DFT results

Al2Ga2BP5 (R3m), R3m order with 0% unlike pairs / PET-OMAD-S (machine-learned potential) / E_rel (reference: R3m ordering, 43% unlike pairs): 0.315 meV atom⁻¹